Computed values

We ran r2SCAN+rVV10 on triclinic C₄H₆N₄O₃Se₂ [No. 2] and found that its calculated E_g is 3.36 eV.